| compound | case | theory | remark | quadrupole coupling C_Q of ¹⁷O [MHz] | field-gradient asymmetry η |
|---|---|---|---|---|---|
| amorphous In-Ga-Zn-O (In:Ga:Zn = 2:2:1) | O atom (bonded to 1 In and 2 Ga; 2.33 Å from the defect) at interstitial H (charge +1; as a hydroxyl; nearest metals Ga at 2.5 Å, In at 2.7 Å, Ga at 2.8 Å, Zn at 2.8 Å and In at 2.9 Å) | DFT (r2SCAN) | such values missed their lab check; a learned potential made the glass; the sign means little, as η is near 1 | -4.93 | 0.92 |